Ti3AlO6 in P2/c was studied in r2SCAN, where its net spin moment equals 0.00 μB/atom.

Within r2SCAN+rVV10, ScAsF8 in Pmn21 is found to have a net spin moment of 0.00 μB/atom.

Within r2SCAN+rVV10, PtMn5As2 in P4/nmm is found to have a net spin moment of 0.43 μB/atom.

Within r2SCAN+rVV10, GaZnTe2I in C2221 is found to have a net spin moment of 0.00 μB/atom.

MoNaKO2F4 in P4/nmm was studied in r2SCAN+rVV10, where its net spin moment equals 0.00 μB/atom.

Be3Bi2P4 in Pna21 was studied in r2SCAN+rVV10, where its net spin moment equals 0.00 μB/atom.

CrTiAs in P-62m was studied in PBEsol, where its net spin moment equals 0.00 μB/atom.

Within r2SCAN, Zr4Ca3As3 in P4/nmm (remark: the magnetic order is undecided) is found to have a net spin moment of 0.00 μB/atom.

Within r2SCAN+U, Cu2MnGeO4 in C222 is found to have a net spin moment of 0.00 μB/atom.

Within r2SCAN+rVV10, TaBF8 in C2/m is found to have a net spin moment of 0.00 μB/atom.

Within r2SCAN, Al2Ga2La in I4/mmm is found to have a net spin moment of 0.00 μB/atom.

Within r2SCAN+rVV10, MgSnSe in P-3m1 is found to have a net spin moment of 0.00 μB/atom.

FeMoCa in Pmmn was studied in r2SCAN (remark: the magnetic order is undecided), where its net spin moment equals 0.00 μB/atom.

CaSc5Mn3 in P1 was studied in r2SCAN, where its net spin moment equals 0.00 μB/atom.

Within r2SCAN, VTaGe2 in P21/m is found to have a net spin moment of 0.00 μB/atom.

AlIrMn2 in P4/mmm was studied in r2SCAN, where its net spin moment equals 0.05 μB/atom.

Within r2SCAN, Zn2GeO3 in P21 is found to have a net spin moment of 0.00 μB/atom.

RuCu2O4 in P2/m was studied in r2SCAN, where its net spin moment equals 0.00 μB/atom.

Ti2GeWN6 in Pc was studied in r2SCAN, where its net spin moment equals 0.00 μB/atom.

Within r2SCAN, NaAgSiF6 in P21/c is found to have a net spin moment of 0.00 μB/atom.

Within HSE06, Fe2Zn3Ba4Si3O16 in P1 (remark: the magnetic order is undecided) is found to have a net spin moment of 0.00 μB/atom.

GaMg2LaO5 in Cmcm was studied in r2SCAN, where its net spin moment equals 0.00 μB/atom.

Within r2SCAN+U, In2NiCaO5 in Pmc21 (remark: the magnetic order is undecided) is found to have a net spin moment of 0.00 μB/atom.

Cs10MnGa9O20(OH)4 in P1 was studied in r2SCAN+rVV10, where its net spin moment equals 0.00 μB/atom.

Y2Sr3Si3 in R-3m was studied in r2SCAN, where its net spin moment equals 0.00 μB/atom.

WAl2O6 in P321 was studied in r2SCAN, where its net spin moment equals 0.00 μB/atom.

Within r2SCAN+rVV10, Sn2Cr2S5 in P-1 (remark: the magnetic order is undecided) is found to have a net spin moment of 0.00 μB/atom.

ScHf2N in C2221 was studied in r2SCAN, where its net spin moment equals 0.00 μB/atom.

Within r2SCAN+rVV10, RuNbInS5 in Pm is found to have a net spin moment of 0.00 μB/atom.

Within r2SCAN+rVV10, Ni3NbSe5 in P4/mmm is found to have a net spin moment of 0.00 μB/atom.

SiO (silicon monoxide) in R-3 was studied in r2SCAN, where its net spin moment equals 0.00 μB/atom.

NiInO3 in P21/c was studied in HSE06, where its net spin moment equals 0.20 μB/atom.